crystal  symmetry  system  functional  result
In8SSeTe6  Cmm2, #35  -1.5% [010] uniaxial strain  GGA-PBE  first-shell Te bond distance (max.) 2.864 Å; average Poisson strain 0.310 %
Hf2S2SeTe  Pm, #6  -1.5% [010] uniaxial strain  PBE+D3(BJ)  first-shell Te bond distance (max.) 2.939 Å; average Poisson strain 0.464 %
magnesium cadmium mercury telluride (Mg2Cd3HgTe6)  Cm, #8  under biaxial strain of +2% in the (100) plane  GGA-PBE  first-shell Te bond distance (max.) 2.900 Å; strain along the (100) plane normal -2.671 %
CdHg3Se2Te2  Pm, #6  under biaxial strain of -1.2% in the (001) plane  GGA-PBEsol  first-shell Te bond distance (max.) 2.827 Å; strain along the (001) plane normal 1.047 %
NiVTe4  P21/m  +2.4% uniaxial strain along [010]  GGA-PBEsol  first-shell Te bond distance (max.) 2.717 Å; average Poisson strain -0.937 %
InTe  C2/m  -1.5% biaxial strain in the (001) plane  PBE+D3(BJ)  first-shell Te bond distance (max.) 2.906 Å; strain along the (001) plane normal 3.132 %
magnesium cadmium mercury telluride (MgCd2HgTe4)  Cm, #8  -2.4% [001] uniaxial strain  GGA-PBEsol  first-shell Te bond distance (max.) 2.818 Å; average Poisson strain 0.821 %
Bi2Sb2SeTe5  Cm, #8  +3% [010] uniaxial strain  PBE+D3(BJ)  first-shell Te bond distance (max.) 3.258 Å; average Poisson strain -1.022 %